GGA-PBEsol run on Co (cobalt) in No. 194, [1-210] step (for a miscut toward (10-10)) on the (10-11) surface, unreconstructed, terrace ending in a close pair of planes, one layer high, from the vicinal (20-21) surface with terraces 8.0 Å wide, second lowest-energy edge termination in PBEsol, whose least coordinated atom is Co with 6 neighbours finished: decrease in step formation energy per step period upon structural relaxation = 90 meV, excess broken bonds over the flat terrace per repeat unit of the step edge (bond length ≤ 2.92 Å) = 2.56, periodicity L along the step direction = 2.45 angstrom, height of the surface step = 1.87 angstrom